First-principles data

With DD-r2SCAN, we obtain for C on O's site in monoclinic ZrO2 [P21/c] (on the O site with 4 Zr neighbours at a mean 2.21 Å, net spin 1 μB at charge +1 and 0 μB at charge 0, in a metastable form at charge +1) (remark: one charge is never the lowest (negative U); the host also self-traps holes; such barriers missed their lab check, and real ones can be far lower) an Eb,p (classical, CC diagram, q = 0 before capture) of 1.02 eV and a Marcus barrier height for hole trapping at the defect with charge 0 of 0.94 eV.
With PBE0-D3(BJ)//ωB97X-D3(BJ), we obtain for the gas-phase oxidative addition CuCp + HI → CuHCpI (remark: the same calculation in ωB97M-V missed its lab check on transition metals' reaction enthalpies; a species has a lower, rearranged form; a species is a high-lying triplet, not what would really form) a heat of reaction ΔH at 298 K of 21.7 kJ/mol.
With rev-vdW-DF2, we obtain for one substitutional germanium atom on the titanium sublattice 4.6 Å beneath the Si/Ti-terminated (131) facet of TiSi2 in the C54 structure (axes a < b < c) (remark: this method missed its lab check on pure metals) a substitution energy of Ge for Ti relative to bulk Ge and bulk Ti of 3.94 eV.
With HISS, we obtain for a lattice vacancy next to substitutional beryllium in cubic diamond (C) (net spin 1 μB at charge +1 and 0 μB at charge 0) (remark: such barriers missed their lab check, and real ones can be far lower) an Eb,p (classical, CC diagram, q = 0 before capture) of 0.00 eV and a Marcus barrier height for hole trapping at the defect with charge 0 of 0.00 eV.
Calculations on an O atom (bonded to 2 In and 2 Zn; 3.27 Å from the defect) at an O vacancy (charge 0; the missing O was bonded to 2 In and 2 Zn; nearest metals In at 1.5 Å, Zn at 2.0 Å, In at 2.5 Å, Zn at 2.5 Å and Zn at 3.3 Å) in amorphous indium zinc oxide with an atomic In:Zn ratio of 1:5 with r2SCAN (remark: such values missed their lab check; a learned potential made the glass; includes a lasting rearrangement of the glass) yield an oxygen-17 quadrupolar coupling C_Q of 3.31 MHz and an asymmetry parameter of the nuclear quadrupole interaction of 0.54.
Calculations on the overall reaction 5 Mo(C6H6)2(g) + 3 SiCl4(g) + 6 H2(g) ⟶ Mo5Si3(s) + 10 C6H6(g) + 12 HCl(g) with rev-vdW-DF2 (remark: this method missed its lab check, putting depositions too far uphill) yield a reaction energy (electronic) of -1.55 eV, a ΔrG at 200 °C, pi = 1 bar for every gas of -7.75 eV, a ΔrG at 300 °C, pi = 1 bar for every gas of -9.05 eV and a ΔrG at 400 °C, pi = 1 bar for every gas of -10.33 eV.
Calculations on Cu on Ti's site in rutile TiO2 [P42/mnm] (net spin 1 μB at charge -2 and 0 μB at charge -3) with HISS (remark: depends on the cell's size; this method missed its lab check) yield a transition level ε(−2/−3) measured from the VBM of 3.60 eV and a transition level ε(−2/−3) measured down from the CBM of 0.56 eV.
Calculations on a zirconium-for-aluminum substitution next to a sulfur-for-nitrogen substitution in wurtzite AlN (charge +1, spin 1/2, about Cs symmetry, nucleus: Al with 4 N at 1.86 to 1.90 Å, 3.23 Å from the atom with the most spin, mean of 2 alike) with r2SCAN on HSE06 geometries yield a Voronoi atomic spin population ρ of 0.005 electrons.
With r2SCAN, we obtain for Ru at the coherent interface of Ir(111) with Ru(0001) (one solute atom per 0.77 nm², matched at 1:1 surface cells, rotated by 0°, Ru strained by 0.5% and 0.5%) (remark: not checked against measurements; an idealized interface, with no sites tried inside the Ru; the conductor would break within itself first) a free-surface segregation energy of a solute from a substitutional site in bulk Ir to the Ir fracture surface (negative if bound) of -0.11 eV.
With r2SCAN, we obtain for interstitial B in BN [F-43m] (net spin 0 μB at charge +1 and 1 μB at charge 0, in a metastable form at charge +1) (remark: such energies were too low in their lab check) a vertical emission energy for radiative electron capture at charge state +1 of 0.51 eV, a vertical optical transition energy for electron ionization at q = 0 of 3.70 eV, a vertical PL energy, valence band hole captured by the defect at q = 0 of 1.29 eV and a vertical absorption energy for exciting a valence band electron to the defect at charge +1 of 4.48 eV.
With r2SCAN, we obtain for an O atom (neighbours In at 2.02 Å (which has 4 O), In at 2.12 Å (5 O), In at 2.13 Å (6 O); 3.0 Å from the defect) at an O vacancy holding one H (charge +1; as H on metal; the missing O was bonded to 3 In and 1 Ga; nearest metals In at 2.0 Å, In at 2.4 Å, Ga at 2.5 Å, In at 2.6 Å and In at 2.8 Å) in amorphous indium gallium oxide with an atomic In:Ga ratio of 3:1 (remark: not checked against measurements; a learned potential made the glass; includes a lasting rearrangement of the glass; without the cell's charged background, about 0.2 eV higher per unit of positive charge; with the core hole its sign may differ) an initial-state chemical shift of the O 1s binding energy from its mean in the defect-free film of -0.30 eV and an O 1s BE shift (initial state only, same atom, defective minus pristine) of -0.71 eV.
With ωB97M-V/SMD//B3LYP-D4, we obtain for Si–Si bond cleavage in the silicon cluster model SiH3-SiH3 by HF in water (4 further explicit waters, etchant at 1 mol/L, associative path) (remark: this method missed its lab check; a structure keeps a stray imaginary mode) a ΔG‡(25 °C, largest rise from reactants or any earlier minimum) of 97.9 kJ/mol, a log10 of the Eyring rate constant per bond (s⁻¹) at 25 °C and 1 M etchant of -4.4 and a log k2 (Eyring, per bond, k2 in M⁻¹ s⁻¹, 25 °C, infinite dilution) of -4.4.